crystal & symmetry & system & functional & remark & result \\
\hline
CH2CNC* dissociation into CH2C* and CN* on Co(0001) & - & - & harmonic transition-state theory on r²SCAN+rVV10//rev-vdW-DF2 & the same calculation in rev-vdW-DF2 missed its lab check on barriers & log10 k_fwd (s⁻¹) at 200 °C 11.8; log10 k_fwd (s⁻¹) at 300 °C 12.2; log10 k_fwd (s⁻¹) at 400 °C 12.4; log₁₀(k_−1/s⁻¹), reverse step, per site with θ = 1 for each reacting adsorbate, T = 300 °C 2.6 \\
gaseous LaO(OH) & - & name: hydroxooxolanthanum & ωB97X-D3(BJ) & - & Hirshfeld charge on La 1.00 e; q_Hirshfeld(terminal O on central La) -0.64 e; OH group charge (Hirshfeld) -0.37 e \\
yttrium-substituted ZrO2 in the polar oIII phase (Pca2_1, 12.5 cat.% dopant aggregated on neighboring cation sites, compensated by V_O on 3.12% of the O sublattice) & - & polarization flipped uniformly in a stress-free Zr28Y4O62 cell, Pbcm route with oxygen moving to the other side of the cation planes & HSE06 on r²SCAN+rVV10 geometries & not checked against measurements; the polar phase is strongly distorted & ferroelectric switching barrier 183.4 meV per formula unit \\
a free-standing (100) film of 6 cation layers cut from polar orthorhombic (Pca21) Hf0.5Zr0.5O2 & - & polar axis c, Hf and Zr in alternate planes, with 2 H2O taken up on each face per 26 Å² cell & HSE06 on r²SCAN+rVV10 geometries & not checked against measurements; sensitive to the arrangement of H & E_vac(P+ face) − E_vac(P− face) 0.06 eV; ionization potential change ΔI compared with the bare slab (bulk valence band top to vacuum level, both faces averaged) -1.85 eV \\
hexagonal trisilicon tetranitride & P6_3/m & cleavage along a (10-10) plane decorated with H interstitials, β-Si3N4 structure, H areal density 4.53 nm⁻² (1 per primitive 2D cell), charge-neutral cell, cleaved at an interlayer spacing of 1.24 Å, both surfaces Si-terminated & DFT-r2SCAN & - & max. atomic magnetic moment (rigid opening displacement δ = 0.25 Å) 0.12 μ_B; max. atomic magnetic moment (rigid opening displacement δ = 0.4 Å) 0.10 μ_B; max. atomic magnetic moment (rigid opening displacement δ = 0.45 Å) 0.10 μ_B; max. atomic magnetic moment (rigid opening displacement δ = 0.65 Å) 0.10 μ_B; max. atomic magnetic moment (rigid opening displacement δ = 0.9 Å) 0.17 μ_B; max. atomic magnetic moment (rigid opening displacement δ = 1.4 Å) 0.40 μ_B \\
cubic Y2O3 & Ia-3 & W on Y's site, on the 8a site with 6 O neighbours at a mean 2.28 Å & DFT-HSE06 & - & W–O nearest-neighbour bond length for charge 0 2.19 angstrom; off-center distance of the W dopant, charge state 0 0.00 angstrom; W–O nearest-neighbour bond length for charge -1 2.18 angstrom; off-center distance of the W dopant, charge state -1 0.19 angstrom \\
GaN(000-1)-(2×2)-Ga_ad, clean surface & - & reaction SiH4(g) → SiH3* + H* (dissociative adsorption; SiH3 goes to the Ga adatom and H to the N rest atom) at an adatom and the nearest rest atom (bare Ga and bare N), 1.05 nm² slab cell & r²SCAN+rVV10 & - & transition-state interatomic distance of the Si–Ga bond made in the reaction 2.86 angstrom; transition-state interatomic distance of the H–N bond made in the reaction 1.58 angstrom; transition-state interatomic distance of the Si–H bond broken in the reaction 1.67 angstrom; lower-bound estimate of the transition structure's imaginary frequency 752 cm⁻¹ \\
sellaite (magnesium difluoride) & - & oxygen interstitial defect & DFT-HSE06 & a lower state may be missing; this method missed its lab check on levels & E_ZPL (hole capture, initial charge -1) 4.88 eV; d_FC (hole capture, initial charge state -1) 3.77 eV; average phonon energy for hole capture in charge state -1 44 meV; lower bound on the HR factor for hole capture at charge -1 86.5; classical hole capture barrier (q = -1) 0.08 eV \\